With PBE+D3(BJ), we obtain for Sb4SeS3I4 (Pm, no. 6) a mean bond length at the Se site for 3-fold coordination of 2.740 angstrom and a mean bond length at the S site for 3-fold coordination of 2.630 angstrom.

Calculations on Sn2Hf2SeS7 (P1, no. 1) with PBEsol yield a mean bond length at the Se site for 3-fold coordination of 2.648 angstrom.

Calculations on NbW3Se3STe4 (Pm) with PBE+D3(BJ) yield a mean bond length at the Se site for 3-fold coordination of 2.564 angstrom and a mean bond length at the S site for 3-fold coordination of 2.423 angstrom.

With PBE+D3(BJ), we obtain for MoW3Te3Se5 (Pm, no. 6) a mean bond length at the Se site for 3-fold coordination of 2.563 angstrom.

Calculations on FeTeSe (Pmn2_1, no. 31) with r²SCAN yield a mean bond length at the Se site for 3-fold coordination of 2.441 angstrom.

With PBEsol, we obtain for SnZnHgSeS3 (P1, no. 1) a mean bond length at the Se site for 3-fold coordination of 2.544 angstrom.

Calculations on Ge4STe2Se (Pm) with rVV10 yield a mean bond length at the Se site for 3-fold coordination of 2.639 angstrom and a mean bond length at the Te site for 3-fold coordination of 2.819 angstrom.

Calculations on Bi4TeSe2 (C2/m, no. 12) with PBE+D3(BJ) yield a mean bond length at the Se site for 3-fold coordination of 2.911 angstrom.

Calculations on PbSeO3 (P21/m) with PBEsol yield a mean bond length at the Se site for 3-fold coordination of 1.725 angstrom.

Calculations on SnZnHgSe3S (P1, no. 1) with PBEsol yield a mean bond length at the Se site for 3-fold coordination of 2.553 angstrom.

With LDA, we obtain for In16Se5S7 (Pm) a mean bond length at the Se site for 3-fold coordination of 2.701 angstrom and a mean bond length at the S site for 3-fold coordination of 2.588 angstrom.

With PBE+D3(BJ), we obtain for MoSnSe2S2 (Pm, no. 6) a mean bond length at the Se site for 3-fold coordination of 2.629 angstrom and a mean bond length at the S site for 3-fold coordination of 2.510 angstrom.

Calculations on GaAlSe3 (Cm) with PBEsol yield a mean bond length at the Se site for 3-fold coordination of 2.505 angstrom.